crystal  space group  theory  remark  electron effective mass m* [m_e]
monoclinic Al4S4SeTe  Cm, no. 8  HLE17  -  1.12
monoclinic ordered Sc2Te0.5Se2.5  C2, no. 5  OFR2  doubtful  1.24
monoclinic Ag5Ba2BiS4Se2  C2/m, no. 12  rev-vdW-DF2  -  0.53
SrPb2F6  Immm  DFT (PBEsol)  -  0.76